r2SCAN with HSE06 band edges predicts that a Ni3B contact on GaAs(100) (remark: this method failed its lab check) has a φBn of 0.55 eV and a φBp of 0.67 eV. r2SCAN+rVV10 gives cubic YAg(110)/orthorhombic MgTe2O5(001) a closest atomic contact across the interface of 2.04 Å and a potential step due to the interface dipole of 0.12 eV. r2SCAN+rVV10 with HSE06 band edges gives hexagonal MnAs(10-10) deposited on tetragonal Si3Ge(112) [diamond structure (110)] (remark: this method failed a lab check: a barrier's change between two metals on one substrate) a φBn of 0.41 eV and a φBp of 0.42 eV. r2SCAN+rVV10 predicts that 1L-α-In2Se3 (tetrahedral In down) supported on NiTe2 has an unrelaxed W_sep of 0.252 J m⁻², an interfacial separation d_int of 3.476 Å, a contact work function of 4.649 eV and a vacuum level (VL) shift due to the added sheet of 1.275 eV. r2SCAN+rVV10 predicts that Pnma Co2Si(100) on Fm-3m HfN(100) has a work of separation W_sep of 4.48 J m⁻², a closest atomic contact across the interface of 1.90 Å and a work function of Co2Si minus that of HfN of 1.86 eV. r2SCAN+rVV10 predicts that monoclinic TaSe3(10-1)/cubic Rh(111) has a work of separation W_sep of 1.31 J m⁻², a closest atomic contact across the interface of 2.33 Å and a work function of TaSe3 minus that of Rh of 0.04 eV. r2SCAN+rVV10 predicts that I4/mmm MoSi2(001) on Fm-3m Rb2PbCl6(100) (remark: this method failed a lab check: work of separation) has a work of separation W_sep of 0.48 J m⁻². r2SCAN+rVV10 predicts that 1L-HfSe2 supported on NbSe2 has an unrelaxed W_sep of 0.265 J m⁻², an interfacial separation d_int of 3.379 Å, a contact work function of 5.788 eV and a vacuum level (VL) shift due to the added sheet of -0.136 eV.